DFT results

an O vacancy with 2 Y in place of 2 Hf beside it near the interface of monoclinic HfO2(001) on amorphous SiO2, 0.2 Å into the monoclinic HfO2 from interface 1 | DFT-HSE06 (remark: one site in one model; the defect moves or rebonds away from this site; a hybrid's energy for a metal is a doubtful reference; not checked against measurements) | passivation reaction energy (negative if exothermic) exchanging atoms with hcp Y and hcp Hf (Fermi level at mid-gap of monoclinic HfO2): 0.89 eV